Simulation summary

Within r²SCAN+U, K4SmNp3O12 in P-1 (remark: 4f levels left out) is found to have an energy above hull of 5 meV/atom, a density of 6.33 g/cm³ and a net moment without 4f moments of 2 μB per formula unit.